DFT results

* Ca2Ag4Zn3Al in P-4m2, No. 115, V_{Zn}^{0} center (5-fold site), 30-atom supercell: r²SCAN+SOC density of states within about 0.4 eV of the Fermi level 0.416 states/eV per atom
* In4Se3S2 in C2/m, No. 12, Si_{In} center (next to 3 S and 3 Se), 1/12 substitution: r²SCAN+SOC density of states within about 0.4 eV of the Fermi level 0.222 states/eV per atom
* Ca3Al4Sn2 in P31m: HSE06 density of states within about 0.4 eV of the Fermi level 0.282 states/eV per atom
* TaW3Se7Te in P3m1, Mo substituting for W (site 1 of 3), 16.7% Mo: rVV10 (remark: doubtful: the cells may be in different spin or electronic states, so their differences needn't come from the stated change) density of states within about 0.4 eV of the Fermi level 0.260 states/eV per atom
* Ti3TaC2N2 in R-3m, No. 166, V_{Ti}^{0} center (next to 6 N), 32-atom supercell: PBEsol density of states within about 0.4 eV of the Fermi level 0.284 states/eV per atom
* ZrTi2Si2 in P4/mbm: SG4 density of states within about 0.4 eV of the Fermi level 0.710 states/eV per atom, energy of mixing from Ti3Si2 and Zr3Si2 in the P4/mbm structure 54.62 meV/atom
* LuScAg4O8 in I-4, No. 82: r2SCAN density of states within about 0.4 eV of the Fermi level 0.514 states/eV per atom, energy of mixing from ScAg2O4 and LuAg2O4 in the I41/a structure 1.529 meV/atom
* RuPt in P4/nmm, No. 129, V_{Pt}^{0} center, 36-atom supercell: r2SCAN density of states within about 0.4 eV of the Fermi level 0.941 states/eV per atom
* Ti2GaC MAX phase in P63/mmc, Hf substituting for Ti, 1 in 16: PBEsol density of states within about 0.4 eV of the Fermi level 0.379 states/eV per atom
* Sc5Si2Te in Fmmm, No. 69: LDA density of states within about 0.4 eV of the Fermi level 1.249 states/eV per atom
* FeRhCo2 in I-4m2: r2SCAN density of states within about 0.4 eV of the Fermi level 0.766 states/eV per atom, spin polarisation near the Fermi level -59.48 %, largest spin moment on one atom 3.088 μB
* LaYSn2 in Pm, No. 6: PBEsol density of states within about 0.4 eV of the Fermi level 0.683 states/eV per atom, shear modulus (Hill average) 33.75 GPa, Young's modulus (Hill average) 86.63 GPa, energy of mixing from LaSn and YSn in the Cmcm structure 22.86 meV/atom, Poisson's ratio (Hill average) 0.283, longitudinal speed of sound in a polycrystal 4.085 km/s
* NbWTe4 in P-3m1, No. 164, In_{W} center, 1/6 substitution: LDA density of states within about 0.4 eV of the Fermi level 0.689 states/eV per atom
* Hf2Fe3Sn in P63/mmc, No. 194, Sn_{Hf}^{0} center, 36-atom supercell: r²SCAN+rVV10 density of states within about 0.4 eV of the Fermi level 0.562 states/eV per atom, spin polarisation near the Fermi level -1.80 %, net spin moment of the cell 31.42 μB, largest spin moment on one atom 2.421 μB
* ZrIrCo4 in F-43m, No. 216, Rh_{Co} center, 1/16 substitution: PBEsol density of states within about 0.4 eV of the Fermi level 1.286 states/eV per atom, spin polarisation near the Fermi level -54.47 %, net spin moment of the cell 23.56 μB, largest spin moment on one atom 1.528 μB
* SrCaAu4Al2 in C2/m, No. 12: mBEEF density of states within about 0.4 eV of the Fermi level 0.397 states/eV per atom